DFT results

formula & system & method & remark & result \\
\hline
amorphous HfO$_2$ surface with an OH density of 6.7 nm⁻² & reaction [C4H9S]* + LaCp3 → C5H5* + [C4H9S]La(C5H5)2* (LaCp3 = tris(cyclopentadienyl)lanthanum) at a full inhibitor layer of butanethiol (bound by BuSH + OH* → C4H9S* + H2O; 3.3 per nm²), 1.19 nm² of surface per supercell & HSE06-D3(BJ)//r2SCAN+rVV10 & not checked against measurements; one patch of a glass that a learned potential made & ΔE$_{rxn}$ (separated reactants → separated products) 1.75 eV \\
bare (0001) face of ruthenium & reaction TiI4 → TiI3* + I* at a full inhibitor layer of aniline (bound by aniline → C6H6N* + ½ H2; 1.9 per nm²), A = 1.57 nm², P = 10 Pa & transition-state theory on rev-vdW-DF2//r2SCAN+rVV10 & not checked against measurements; from a constrained structure, not a true saddle; other bonds change too; the inhibitors move aside, over an unknown barrier; with estimated vibrations & log10 of the net rate per site in s⁻¹ at 250 °C, for this reaction in the absence of competing ones 4.0; log10 of the net rate per site in s⁻¹ at 400 °C, for this reaction in the absence of competing ones 3.9; log10 of the net rate per site in s⁻¹ at 550 °C, for this reaction in the absence of competing ones 3.9 \\
TiN(100) (clean surface) & reaction [C3H5O]* + Ru(tmm)(CO)3 → [C3H5O]Ru(tmm)(CO)2* + CO (Ru(tmm)(CO)3 = tricarbonyl(trimethylenemethane)ruthenium) at a full inhibitor layer of acetone (bound by acetone → C3H5O* + ½ H2; 3.4 per nm²), less one molecule per cell,, 1.78 nm² of surface per supercell & r2SCAN+rVV10 & not checked against measurements & ΔE$_{TS}$ (vs. separated reactants) 0.56 eV; E$_a$ from the adsorbed state 1.46 eV; energy change of reaction from isolated reactants to adsorbed products 0.12 eV; ΔE$_{rxn}$ (separated reactants → separated products) 0.45 eV \\
bare (110) face of tungsten & tetrakis(dimethylamido)hafnium adsorbed on a full inhibitor layer of FC6H4NH2 (bound by FC6H4NH2 → C6H5NF* + ½ H2; 2.7 per nm²), 1.48 nm² of surface per supercell & transition-state theory on r2SCAN+rVV10 & not checked against measurements; with estimated vibrations & Arrhenius E$_a$ for molecular desorption at 250 °C 0.91 eV; lg(A/s⁻¹) for desorption of the undissociated molecule, T = 250 °C 19.1; base-10 logarithm of the rate constant for desorption of the intact molecule in s⁻¹ at 150 °C 8.3; base-10 logarithm of the rate constant for desorption of the intact molecule in s⁻¹ at 250 °C 10.4; base-10 logarithm of the rate constant for desorption of the intact molecule in s⁻¹ at 350 °C 11.7 \\
bare (110) face of copper & reaction Ru(tmm)(CO)3 → Ru(tmm)(CO)2* + CO* (Ru(tmm)(CO)3 = tricarbonyl(trimethylenemethane)ruthenium) at a full inhibitor layer of aniline (bound by aniline → C6H6N* + ½ H2; 3.7 per nm²), less one molecule per cell,, 1.08 nm² of surface per supercell & rev-vdW-DF2//r2SCAN+rVV10 & not checked against measurements; the inhibitors move aside, over an unknown barrier; the top may be a constrained point on the way into the layer & ΔE$_{TS}$ (vs. separated reactants) 0.42 eV; E$_a$ from the adsorbed state 0.97 eV; shift of the transition-state energy by the inhibitor, inhibited less uninhibited surface, each at its best site 1.65 eV \\
amorphous SiO$_2$ surface with an OH density of 4.1 nm⁻² & Co(CO)3(NO) adsorbed, 1.45 nm² of surface per supercell & transition-state theory on optB88-vdW//r2SCAN+rVV10 & not checked against measurements; one patch of a glass that a learned potential made; the slab has a lower form & Arrhenius E$_a$ for molecular desorption at 250 °C 0.75 eV; base-10 logarithm of the rate constant for desorption of the intact molecule in s⁻¹ at 150 °C 8.6; base-10 logarithm of the rate constant for desorption of the intact molecule in s⁻¹ at 250 °C 10.3; base-10 logarithm of the rate constant for desorption of the intact molecule in s⁻¹ at 350 °C 11.5; base-10 logarithm of the rate constant for desorption of the intact molecule in s⁻¹ at 450 °C 12.3 \\